{"formula": "bcc Mo Σ7(321)[1̄11] symmetric tilt GB with W solute", "case": "solute concentration per unit boundary area: 1.08 nm⁻²", "xc": "DFT-r2SCAN", "remark": "this method missed its lab check; the solute's site lies off the boundary plane", "segregation energy from its most stable site in bulk Mo (negative if bound) (most stable site) [eV]": 0.03}